Simulation summary

trigonal MnCoNi in P3m1, No. 156 by MACE-MPA-0 (machine-learned potential) => formation energy from the elements 0.05 eV per atom
MgCd2Zn3O6 in R3 by SevenNet-l3i5 (machine-learned potential) => formation energy from the elements -1.46 eV per atom
rhombohedral Al2InGaO6 in R3, No. 146 by MACE-MPA-0 (machine-learned potential) => formation energy from the elements -2.47 eV per atom
α-SnS in Pnma, sheet, 1 layer by vdW-DF-cx => formation energy from the elements -0.48 eV per atom
orthorhombic ordered W0.5Mo0.5Si2 in Cmme, No. 67 by PET-OMAD-S (machine-learned potential) => formation energy from the elements -0.52 eV per atom
chalcopyrite LiInTe2 by PBEsol => formation energy from the elements -0.58 eV per atom
tetragonal LiInO2 by PBEsol => formation energy from the elements -1.81 eV per atom
monoclinic In2GaB2AlAs6 in Cm, No. 8 by LDA => formation energy from the elements -0.05 eV per atom